Simulation summary

formula  symmetry  functional  shear modulus of elasticity [GPa]  Young's modulus E [GPa]
orthorhombic ErMnO3 (erbium manganite)  Pnma  r2SCAN+U  80  209
rhombohedral Ga3InTe8Cl12  R32  r2SCAN+rVV10  3  7
ordered chalcopyrite zinc tin diphosphide  -  r2SCAN+rVV10  44  110
TaAs  P-6m2  GGA-PBEsol  114  286